Simulation summary

Task: estimate the DFT (PBEsol) result for the (110) surface of PtNiSi2 (P4mm) (4.6 Å film).
Answer: average nearest-neighbor distance ⟨d_NN⟩ 2.335 Å, z_max − z_min of the slab's atomic positions 2.581 Å and min. internuclear distance 2.274 Å

Task: estimate the DFT-LDA result for the (010) surface of NiAuSn8 (C222) (22.8 Å film).
Answer: average nearest-neighbor distance ⟨d_NN⟩ 2.671 Å, z_max − z_min of the slab's atomic positions 19.70 Å and min. internuclear distance 2.594 Å

Q: What does DFT (PBEsol) give for a (1 1 0)-oriented zinc-blende GaP surface (F-43m) (thickness t = 9.6 Å)?
A: The average nearest-neighbor distance ⟨d_NN⟩ is 2.334 Å, the z_max − z_min of the slab's atomic positions is 8.096 Å and the min. internuclear distance is 2.316 Å.

Task: estimate the DFT (PBEsol) result for a (1 1 0)-oriented TaHfC2 surface (P4/mmm) (thickness t = 9.0 Å).
Answer: average nearest-neighbor distance ⟨d_NN⟩ 2.186 Å, z_max − z_min of the slab's atomic positions 6.834 Å and min. internuclear distance 2.060 Å

Task: estimate the PBE+D3(BJ) result for a freestanding sheet of h-GaTe (3-layer slab).
Answer: average nearest-neighbor distance ⟨d_NN⟩ 2.562 Å, distance between the outermost atomic planes 21.74 Å and mean layer spacing 8.362 Å

Task: estimate the PBE+D3(BJ) result for a freestanding sheet of GaInSe2 (R3m) (4-layer slab).
Answer: average nearest-neighbor distance ⟨d_NN⟩ 2.572 Å, distance between the outermost atomic planes 29.50 Å and mean layer spacing 8.128 Å

Task: estimate the r2SCAN meta-GGA result for a (11-20)-oriented Zn4S3Se surface (P3m1) (thickness t = 3.8 Å).
Answer: average nearest-neighbor distance ⟨d_NN⟩ 2.262 Å, z_max − z_min of the slab's atomic positions 2.512 Å and min. internuclear distance 2.243 Å

Q: What does DFT (PBEsol) give for a (0 0 1)-oriented SnNa4S4 surface (P-421c) (thickness t = 13.9 Å)?
A: The average nearest-neighbor distance ⟨d_NN⟩ is 2.571 Å, the z_max − z_min of the slab's atomic positions is 12.93 Å and the min. internuclear distance is 2.383 Å.

Task: estimate the DFT (PBEsol) result for a (0 1 0)-oriented GaCo2LiO4 surface (C2/m) (thickness t = 5.7 Å).
Answer: average nearest-neighbor distance ⟨d_NN⟩ 1.884 Å, z_max − z_min of the slab's atomic positions 6.207 Å and min. internuclear distance 1.785 Å

Q: What does DFT (PBEsol) give for a (0001)-oriented hcp Cd surface (thickness t = 13.2 Å)?
A: The average nearest-neighbor distance ⟨d_NN⟩ is 2.992 Å, the z_max − z_min of the slab's atomic positions is 10.62 Å and the min. internuclear distance is 2.992 Å.

Q: What does DFT (PBE) give for a (0001)-oriented Ni3Ti-type Pd3Ti surface (thickness t = 6.8 Å)?
A: The average nearest-neighbor distance ⟨d_NN⟩ is 2.674 Å, the z_max − z_min of the slab's atomic positions is 4.514 Å and the min. internuclear distance is 2.610 Å.

Task: estimate the r2SCAN meta-GGA result for the (11-20) surface of CdZnTe2 (P3m1) (8.8 Å film).
Answer: average nearest-neighbor distance ⟨d_NN⟩ 2.656 Å, z_max − z_min of the slab's atomic positions 7.434 Å and min. internuclear distance 2.577 Å